Computed values

SiH3(NiPr2) adsorbed on α-cristobalite SiO2(101) with 4.9 Si-CH3 per nm², coverage 0.61 per nm², intact by r²SCAN+rVV10 (remark: not checked against measurements) → adsorbate binding energy E$_{b}$ (more negative = stronger binding) -0.42 eV